DFT results

compound; case; theory; remark; result
unpassivated, adsorbate-free Si(001) surface, 2×1; "reaction P(SiH3)3(g) → P(SiH3)2* + SiH3* (dissociative adsorption; the two halves go to the two atoms of one dimer) at whichever two nearby dimer atoms give the lowest path (bare Si and bare Si), 2.36 nm² surface cell"; RPBE//r2SCAN+rVV10; "r2SCAN+rVV10 missed its lab check on barriers; a lower path may exist"; "activation barrier relative to the adsorbed state 0.22 eV; TS energy vs. separated reactants -0.25 eV; reverse activation energy 1.09 eV"
OH-terminated α-cristobalite SiO2(101), 4.9 single SiOH/nm²; "reaction O-Hf(C5H5)(NMe2)2* + H → O-Hf(C5H5)(NMe2)* + HNMe2 (ligand's removal by a hydrogen atom; following O-H* + HfCp(NMe2)3 → O-Hf(C5H5)(NMe2)2* + HNMe2; the grafted Hf is bonded to one O of the surface), 1.63 nm² surface cell"; rev-vdW-DF2//r2SCAN+rVV10; "not checked against measurements; the surface has already gained unpaired spins"; activation barrier relative to the adsorbed state 0.22 eV